DFT results

Within PBEsol, InGa4P4Sb (Imm2) (+2% biaxial strain in the (001) plane) is found to have a volume of 23.0 Å³ per atom.
Within PET-MAD-S 1.6 (machine-learned potential), Co1 Ir1 W2 (Pmma, orthorhombic) is found to have a volume of 14.0 Å³ per atom.
C22 F14 (P2$_{1}$/c, monoclinic) (-2% (010) biaxial strain) was studied in rVV10, where its average electron effective mass equals 2.27 mₑ.
B2 Co2 La1 N3 Y2 (I4/mmm, tetragonal) was studied in OFR2, where its density of electronic states g(E) within roughly 0.2 eV on either side of the Fermi level equals 0.266 states/eV per atom.